Simulation summary

AgAuIn [I4mm] was studied in r²SCAN, where its N(E_F) with SOC equals 0.29 per eV per atom.

Within r²SCAN, Ca₃Pt₈Sb [R3m] is found to have a N(E_F) with SOC of 0.53 per eV per atom.

MgTe₂Y [Amm2] was studied in r²SCAN+rVV10, where its N(E_F) with SOC equals 0.15 per eV per atom.

Within r²SCAN+rVV10, Ba₂Bi₃Pd₄Sn [P4̄m2] is found to have a N(E_F) with SOC of 0.53 per eV per atom.

Ni₃Pt₅ [P4/mmm] was studied in r²SCAN, where its N(E_F) with SOC equals 0.92 per eV per atom and its cohesive energy per atom with spin-orbit coupling (SOC) equals 5.04 eV/atom.

Within r²SCAN+rVV10, SbSr [P6₃/mmc] is found to have a N(E_F) with SOC of 0.32 per eV per atom.

Within r²SCAN+rVV10, NbS₄Ta₂Te₂ [P3m1] is found to have a N(E_F) with SOC of 0.67 per eV per atom.

Sc3HfSi8 [Pmm2] was studied in r²SCAN, where its N(E_F) with SOC equals 0.29 per eV per atom and its cohesive energy per atom with spin-orbit coupling (SOC) equals 5.13 eV/atom.

When Hf (hexagonal, P63/mmc) is measured, the cohesive energy is 6.44 eV per atom. Hf [P6₃/mmc] was studied in r²SCAN, where its N(E_F) with SOC equals 1.04 per eV per atom and its cohesive energy per atom with spin-orbit coupling (SOC) equals 5.97 eV/atom.

Within r²SCAN, GaO₅Ra₃ [I4/mcm] is found to have a N(E_F) with SOC of 0.57 per eV per atom.

AuLaMgPt [R3m] was studied in r²SCAN, where its N(E_F) with SOC equals 0.38 per eV per atom.

Within r²SCAN+rVV10, BiCu2Te2 [P63/mmc] is found to have a N(E_F) with SOC of 0.36 per eV per atom.